Calculated properties

Al4B2N4AsP [Cm] / r2SCAN / E_f: -0.9 eV/atom
CSi5 [Imm2] / HSE06 (remark: doubtful: it includes the strain energy of another functional's geometry) / E_f: 0.1 eV/atom
BeCdGe2Bi4 [I-4] / SG4 / E_f: 0.3 eV/atom
K4OBrI [I4mm] / MACE-MPA-0 (machine-learned potential) / E_f: -1.5 eV/atom
Sr2AgAl [P4/mmm] / MACE-MPA-0 (machine-learned potential) / E_f: -0.2 eV/atom
ZrAgInAl [Pmmm] / PBEsol / E_f: -0.3 eV/atom
K3WS4 [I-43m] / r2SCAN / E_f: -1.1 eV/atom
Cu2InAlSeS3 [P1] / r2SCAN / E_f: -0.8 eV/atom
In2Ga2Te5S [Cm] / rVV10 / E_f: -0.3 eV/atom
Na2Li2BaP2 [R-3m] / PET-OMAD-S (machine-learned potential) / E_f: -0.7 eV/atom
LuSeF [P-6m2] / LDA (remark: doubtful: it includes the strain energy of another functional's geometry) / E_f: -2.9 eV/atom
Li2GeSiS4 [Fmm2] / SCAN / E_f: -1.0 eV/atom
Mg2Zn6S5Se3 [P3m1] / r2SCAN / E_f: -1.1 eV/atom
Ba3SnS4 [Pmm2] / r2SCAN+SOC / E_f: -1.9 eV/atom
Rb2HfF4Cl2 [C2/m] / TM / E_f: -3.1 eV/atom
In3Sn [I4/mmm] / BEEF-vdW / E_f: 0.0 eV/atom